First-principles data

transition-state theory on optB88-vdW//r²SCAN+rVV10 predicts that MoO2Cl2 adsorbed on a full inhibitor layer of butanethiol (bound by BuSH + F* → C4H9S* + HF; 4.2 per nm²), less one molecule per cell, on amorphous HfO2 with 6.7 F per nm² (1.19 nm² cell) (remark: not checked against measurements; one patch of a glass that a learned potential made; the slab has a lower form; with estimated vibrations) has a Arrhenius activation energy of molecular desorption (400 °C) of 1.00 eV, a log10 of the rate constant of molecular desorption in s⁻¹ (250 °C) of 8.3, a log10 of the rate constant of molecular desorption in s⁻¹ (400 °C) of 10.5 and a log10 of the rate constant of molecular desorption in s⁻¹ (550 °C) of 11.8.

transition-state theory on optB88-vdW//r²SCAN+rVV10 gives MoO2Cl2 adsorbed on a full inhibitor layer of 1,3-diisopropylimidazol-2-ylidene (bound by IiPr → C9H15N2* + ½ H2; 1.7 per nm²) on bare TiN(100) surface (cell footprint 1.78 nm²) (remark: not checked against measurements; its electronic state is in doubt; with estimated vibrations) a Arrhenius activation energy of molecular desorption (400 °C) of 3.55 eV, a log10 of the rate constant of molecular desorption in s⁻¹ (250 °C) of -15.1, a log10 of the rate constant of molecular desorption in s⁻¹ (400 °C) of -7.5 and a log10 of the rate constant of molecular desorption in s⁻¹ (550 °C) of -2.6.